DFT results

compound	symmetry	functional	remark	hole mass (harmonic mean over directions) [m_e]
NaAsSe2	R-3m	PBEsol	doubtful	0.561